{"formula": "rhombohedral ScInTe₂", "sg": "R3̄m, rhombohedral", "xc": "r2SCAN+rVV10", "density of electronic states g(E) within roughly 0.2 eV on either side of the Fermi level [states/eV per atom]": 0.216, "average v_F [10⁵ m/s]": 2.677}
{"formula": "tetragonal CsTlSe", "sg": "P4/nmm, tetragonal", "xc": "PBEsol", "cell volume per atom [Å³ per atom]": 37.0}
{"formula": "rhombohedral InAl₃Sb₂As₂", "sg": "R3m, rhombohedral", "case": "(0001) biaxial strain, ε = -2.25%", "xc": "HSE06", "ε_zz (z normal to the (0001) plane) [%]": 1.212}
{"formula": "tetragonal ZrPt₃", "sg": "I4/mmm, tetragonal", "case": "at the lattice parameters of ZrAl₃", "xc": "OFR2", "density of electronic states g(E) within roughly 0.2 eV on either side of the Fermi level [states/eV per atom]": 0.465, "average v_F [10⁵ m/s]": 4.769}
{"formula": "tetragonal VAu₅As", "sg": "P4/mmm, tetragonal", "xc": "PBEsol", "remark": "not the ground state", "cell volume per atom [Å³ per atom]": 17.9}
{"formula": "Al6Se5S", "sg": "P3m1", "case": "+1.5% biaxial strain in the (0001) plane", "xc": "HSE06+D3", "a [angstrom]": 3.759, "c [angstrom]": 24.72, "theoretical density [g/cm^3]": 3.232, "mean NN distance [angstrom]": 2.433, "shortest Se nearest-neighbour distance [angstrom]": 2.447, "d_max from Se to its first coordination shell [angstrom]": 2.447}
{"formula": "yellow mercury(II) iodide", "sg": "Cmc2₁, orthorhombic", "xc": "LDA", "calculated lowest direct band-gap energy E_dir [eV]": 1.975, "measured": "HgI2 (P42/nmc): band gap 2.13 eV (300 K)"}
{"formula": "Nb4P5", "sg": "I4/m", "case": "+1% biaxial strain in the (001) plane", "xc": "rSCAN", "calculated band gap [eV]": 0.00}
{"formula": "Mn6GaGe", "sg": "P4/mmm", "case": "+1% biaxial strain in the (100) plane", "xc": "PET-OMat-S (machine-learned potential)", "E_strain [meV/atom]": 0.827, "average in-plane stress (tensile positive) [GPa]": 1.005}
{"formula": "orthorhombic cadmium(II) fluoride", "sg": "Pnma, orthorhombic", "case": "(010) biaxial strain, ε = +3%", "xc": "r2SCAN", "remark": "doubtful: two programs disagree under PBEsol", "hole effective mass (harmonic mean over directions) [m_e]": 5.735}
{"formula": "tetragonal LaVS₄", "sg": "I4₁/a, tetragonal", "xc": "optPBE-vdW", "elastic-constant Debye temperature T_D [K]": 246.1}
{"formula": "AgAlGeS4", "sg": "C2", "xc": "PET-MAD-S 1.6 (machine-learned potential)", "G_Hill [GPa]": 17.52, "modulus of elasticity (Hill average) [GPa]": 45.72, "maximum zone-centre phonon frequency ω_max of the modelled cell [cm-1]": 461.6, "energy relative to the I4̄ ordering [meV/atom]": 54.45, "Poisson's ratio ν_H in the Hill approximation": 0.305, "longitudinal sound speed in the polycrystalline material [km/s]": 4.219}
{"formula": "rhombohedral Ba₂ZnSO₆", "sg": "R3̄m, rhombohedral", "xc": "PET-MAD-S 1.6 (machine-learned potential)", "bulk elastic modulus [GPa]": 124}
{"formula": "orthorhombic Fe₃In₂B₂", "sg": "Cmmm, orthorhombic", "xc": "MACE-MPA-0 (machine-learned potential)", "remark": "without LO-TO splitting", "highest-frequency Γ mode without LO–TO splitting [cm-1]": 876}
{"formula": "cubic VMnFeZn", "sg": "F4̄3m, cubic", "xc": "MS-PBEl", "remark": "doubtful", "net spin moment [Bohr magnetons per atom]": 0.49}
{"formula": "tetragonal Ta₂Ag₉Ni", "sg": "I4/mmm, tetragonal", "case": "I4/mmm ordering, 67% unlike pairs", "xc": "r2SCAN", "remark": "doubtful", "density of electronic states g(E) within roughly 0.4 eV on either side of the Fermi level [states/eV per atom]": 0.832, "energy relative to the P4/mmm ordering [meV/atom]": 21.30}